Calculated properties

CaNi2Si2 (I4/mmm) by PET-OMAD-S (machine-learned potential) => volume 14.9 Å³/atom
ordered Mg<sub>0.5</sub>Zn<sub>0.5</sub>Te (#115), -3% equibiaxial strain in (001) by MACE-MPA-0+D3(BJ) (machine-learned potential) => volume 30.2 Å³/atom